crystal & case & functional & remark & core-level O 1s binding-energy shift (relative to its element's mean in the defect-free film) [eV] \\
\hline
amorphous InGaZnO$_{4}$ generated with a cooling rate of 270 K/ps & O atom (neighbours Ga at 1.85 Å (which has 4 O), Ga at 1.95 Å (5 O), Zn at 2.10 Å (4 O), In at 2.24 Å (5 O); 2.92 Å from the defect) at an O vacancy (charge +2; the missing O was bonded to 2 In and 1 Ga; nearest metals In at 2.6 Å, In at 2.6 Å, Zn at 2.8 Å, In at 2.9 Å and Ga at 3.1 Å) & HSE06 ΔSCF on r2SCAN geometries & not checked against measurements; a learned potential made the glass; without the cell's charged background, about 0.2 eV higher per unit of positive charge & 1.47 \\